Calculated properties

## ordered W0.5Mo0.5O3 (Pmn21)
r2SCAN+U+rVV10 results
magnetic moment: 0.00 μB per atom

## Cs3Cu3Mg2ZnTe6 (Imm2)
r²SCAN results
formation enthalpy: -0.82 eV per atom

## Ba2CdHfO5 (Ima2)
r²SCAN results
magnetic moment: 0.00 μB per atom

## SrRh3O6 (P21/m)
PBEsol results
incompressibility: 97 GPa